Simulation summary

Mn8BC3 (P422)
functional: LAK
remark: doubtful: it includes the strain energy of another functional's geometry
energy relative to the composition-weighted average of Mn₂B and Mn₂C in their I4/mcm forms: 341.3 meV per atom